1. ordered NbAs0.375P0.625 (Pmm2): PBEsol+DMFT max. long-lived d moment (PM state) 0.054 μ_B, max. instantaneous d moment 1.728 μ_B
2. Pb3CdS2Se2 (R-3m), (10-10) slab, 6.0 Å film: DFT (LDA) calculated E_g^dir 0.715 eV